DFT results

Calculations on Hf2TiB6 (P63/mmc) with r²SCAN yield a V/N of 9.5 Å3/atom.

Calculations on tetragonal NaAlSiS₄ (I4̄) with GGA-PBE yield a D_calc of 2.02 g cm⁻³ and a cohesive energy per atom of 4.03 eV per atom.

Calculations on monoclinic RbKNb₂O₆ (Pm) with r2SCANh yield a V/N of 13.2 Å3/atom.

Calculations on UTa2Nb2 (R-3m) with r²SCAN yield a D_calc of 13.98 g cm⁻³, a decomposition energy (negative if stable) of 98 meV per atom, a cohesive energy per atom of 6.76 eV per atom and a total density of states (TDOS) at EF of 1.10 per eV per atom.

Calculations on rhombohedral LiMgP (R3̄m) with LAK yield a formation energy per atom of -0.86 eV per atom.

With HSE06, we obtain for rhombohedral Rb₄Sn₃I₁₂ (R3̄) a calculated VBM–CBM gap of 0.00 eV.

With r²SCAN, we obtain for tetragonal TiTe₂ (titanium(IV) telluride) (P4₂/mnm) a net magnetization of 0.00 μ_B/atom.

Calculations on half-Heusler ZrIrSb with r2SCAN+D3 yield a net magnetization of 0.00 μ_B/atom.

Calculations on rhombohedral Tl₃VO₄ (thallium(I) orthovanadate) (R3m) with r²SCAN yield a D_calc of 7.67 g cm⁻³, a decomposition energy (negative if stable) of -34 meV per atom and a cohesive energy per atom of 4.46 eV per atom.

Calculations on Na4Sn5Bi3 (R3m) with r²SCAN yield a V/N of 32.9 Å3/atom.

Calculations on monoclinic Th(SeO₃)₂ (thorium(IV) selenite) (C2/c) with G0W0@r2SCAN (with r2SCAN's spin-orbit coupling added) yield a minimum vertical band gap from one-shot GW with spin-orbit coupling of 6.94 eV and a smallest vertical gap minus band gap by single-shot GW including spin-orbit effects of 0.07 eV.

Calculations on RhPt4Ga3 (Pbam) with GGA-PBE yield a D_calc of 15.09 g cm⁻³, a decomposition energy (negative if stable) of 2 meV per atom, a cohesive energy per atom of 5.03 eV per atom and a total density of states (TDOS) at EF of 0.25 per eV per atom.

Calculations on rhombohedral CaGa₂O(BO₃)₂ (R32) with HSE06 yield a calculated VBM–CBM gap of 5.76 eV.

With r2SCANh, we obtain for orthorhombic CaSc₂S₄ (Pnma) a calculated VBM–CBM gap of 2.26 eV.

Calculations on monoclinic C₃NCl (P2₁/m) with r2SCAN+D4 yield a D_calc of 1.61 g cm⁻³ and a decomposition energy (negative if stable) of 760 meV per atom.

Calculations on monoclinic La₂CrO₆ (C2/c) with GGA-PBE yield a D_calc of 5.40 g cm⁻³, a decomposition energy (negative if stable) of -59 meV per atom and a cohesive energy per atom of 6.31 eV per atom.

With r2SCAN+rVV10, we obtain for tetragonal BaCrBr₄ (I4/mcm) a maximum local moment m_max of 3.53 μ_B, a magnetic polarization J of 0.00 T and an energy change from FM to the most stable non-FM ordering of -7 meV per magnetic atom.

Calculations on orthorhombic V₂O₃ (vanadium trioxide) (Ibca) with r2SCAN+U (remark: the magnetic order is undecided) yield a maximum local moment m_max of 1.54 μ_B. When V2O3 (monoclinic, C2/c) is measured, the ordered moment is 1.2 μB (for V, low-temperature insulating phase).

Calculations on orthorhombic K₂MnO₂ (Immm) with r²SCAN yield a net magnetization of 0.00 μ_B/atom.

With r2SCAN+rVV10, we obtain for trigonal TlY(CN₂)₂ (P3̄m1) a D_calc of 4.82 g cm⁻³, a decomposition energy (negative if stable) of 158 meV per atom and a cohesive energy per atom of 5.68 eV per atom.

Calculations on tetragonal Ba₂Mn₄SbP₃ (P4mm) with r2SCAN+rVV10 yield a maximum local moment m_max of 3.77 μ_B, a magnetic polarization J of 0.00 T and an energy change from FM to the most stable non-FM ordering of -447 meV per magnetic atom.

With r²SCAN, we obtain for LuAgS2 (R-3m) a D_calc of 6.96 g cm⁻³ and a cohesive energy per atom of 4.76 eV per atom.

Calculations on tetragonal PmPaO₄ (I4₁/amd) with r²SCAN (remark: 4f moments left out) yield a net magnetization of 0.00 μ_B/atom.

Calculations on Cu3PSe4 (Pmn21) with GGA-PBE yield a net magnetization of 0.00 μ_B/atom.